{"formula": "TiCu2Ir", "sg": "#225", "xc": "SCAN", "average DOS within approximately ±0.2 eV of the Fermi level [states/eV per atom]": 1.221, "Fermi-surface average of v_F [10⁵ m/s]": 2.652}
{"formula": "AgZrSe2", "sg": "#164", "xc": "r2SCAN+D3(BJ)", "average DOS within approximately ±0.2 eV of the Fermi level [states/eV per atom]": 0.440, "Fermi-surface average of v_F [10⁵ m/s]": 4.884}
{"formula": "NiAg4Cu2", "sg": "#139", "xc": "vdW-DF-cx", "average DOS within approximately ±0.2 eV of the Fermi level [states/eV per atom]": 0.381}
{"formula": "MgSc3O", "sg": "#221", "xc": "DFT-LDA", "average DOS within approximately ±0.2 eV of the Fermi level [states/eV per atom]": 0.599, "G_VRH [GPa]": 70.15, "Hill Young's modulus E_H [GPa]": 170.4, "C11 [GPa]": 179.8, "C12 [GPa]": 59.10, "C44 [GPa]": 77.58}
{"formula": "V2WSi2", "sg": "#127", "xc": "optB86b-vdW", "remark": "doubtful: the average over energy may be far from the value at the Fermi level itself, and can even change the other way", "average DOS within approximately ±0.2 eV of the Fermi level [states/eV per atom]": 0.825}
{"formula": "Ca2LaSe3", "sg": "#71", "xc": "DFT (PBEsol)", "average DOS within approximately ±0.2 eV of the Fermi level [states/eV per atom]": 0.333}
{"formula": "Cu5Sn", "sg": "R32", "case": "on the lattice of Cu5Ge", "xc": "SOGGA", "average DOS within approximately ±0.2 eV of the Fermi level [states/eV per atom]": 0.260}
{"formula": "Ga4N3P", "sg": "P3m1", "xc": "BEEF-vdW", "average DOS within approximately ±0.2 eV of the Fermi level [states/eV per atom]": 0.059}
{"formula": "Ni2Ga2Sn", "sg": "#164", "case": "-4.5% biaxial strain in the (0001) plane, other dimensions held", "xc": "DFT (PBEsol)", "average DOS within approximately ±0.2 eV of the Fermi level [states/eV per atom]": 0.235, "strain energy E_s [meV per atom]": 59.32, "mean in-plane stress σ_∥ (positive = tensile) [GPa]": -15.88}
{"formula": "ZrVCSi", "sg": "#164", "xc": "HSE06 hybrid DFT", "average DOS within approximately ±0.2 eV of the Fermi level [states/eV per atom]": 0.310}
{"formula": "HfPdAl2", "sg": "#123", "case": "on the lattice of HfPdGa2", "xc": "r2SCAN meta-GGA", "average DOS within approximately ±0.2 eV of the Fermi level [states/eV per atom]": 0.379, "Fermi-surface average of v_F [10⁵ m/s]": 6.664, "Drude ħω_p (rms average over x, y and z) [eV]": 5.412, "free-carrier plasma energy in the ab plane [eV]": 5.503, "free-carrier plasma energy in the c direction [eV]": 5.226, "mean ρ_0 × λ over crystal directions [10⁻¹⁶ Ω m²]": 12.06}
{"formula": "SrSn", "sg": "#63", "xc": "WC", "average DOS within approximately ±0.2 eV of the Fermi level [states/eV per atom]": 0.484, "Fermi-surface average of v_F [10⁵ m/s]": 4.074}
{"formula": "LaNi2P2", "sg": "#139", "case": "at 6 GPa", "xc": "r2SCAN+SOC", "average DOS within approximately ±0.2 eV of the Fermi level [states/eV per atom]": 0.351}
{"formula": "Nb2Pt3", "sg": "#139", "case": "on the lattice of Hf2Pt3", "xc": "DFT (PBEsol)", "average DOS within approximately ±0.2 eV of the Fermi level [states/eV per atom]": 1.064}
{"formula": "TiPt2Ni", "sg": "#123", "case": "on the lattice of ZrPt2Ni", "xc": "SCAN", "average DOS within approximately ±0.2 eV of the Fermi level [states/eV per atom]": 0.363, "Fermi-surface average of v_F [10⁵ m/s]": 2.499, "largest atomic spin magnetic moment [μ_B]": 0.000}
{"formula": "SrAgGaN", "sg": "#129", "case": "on the lattice of SrCuGaN", "xc": "r2SCAN meta-GGA", "remark": "doubtful", "average DOS within approximately ±0.2 eV of the Fermi level [states/eV per atom]": 0.214}